{"compound": "CdBe3Se2Te2", "space_group": "#5", "method": "DFT (r2SCAN)", "conduction-band effective mass [m₀]": 0.49}
{"compound": "Rb2SiF2Cl4", "space_group": "#12", "method": "DFT (r2SCAN)", "conduction-band effective mass [m₀]": 0.62}
{"compound": "ScVO4", "space_group": "P2/c", "method": "DFT (PBEsol)", "conduction-band effective mass [m₀]": 2.98}
{"compound": "Hg2Cu4SiGeS8", "space_group": "#6", "method": "r²SCAN+rVV10", "conduction-band effective mass [m₀]": 0.14}
{"compound": "Ag2TiSeTe2", "space_group": "Cmc21", "method": "DFT (r2SCAN)", "conduction-band effective mass [m₀]": 0.68}
{"compound": "Al4NP3", "space_group": "#8", "method": "r²SCAN+SOC", "conduction-band effective mass [m₀]": 0.36}
{"compound": "Sc2SnSe3S", "space_group": "Cm", "method": "hybrid DFT (HSE06)", "conduction-band effective mass [m₀]": 0.36}
{"compound": "Rb2TeO4", "space_group": "#139", "method": "DFT (r2SCAN)", "conduction-band effective mass [m₀]": 0.70}